Computed values

trigonal MoWN₂ (P3m1) (+2.25% uniaxial deformation along [0001]) was studied in r2SCAN, where its average volume per atom equals 12 Å3/atom.
Within PBEsol, orthorhombic ScY₃O₆ (Cmc2₁) is found to have an energy relative to the P3m1 phase of -31.51 meV/atom.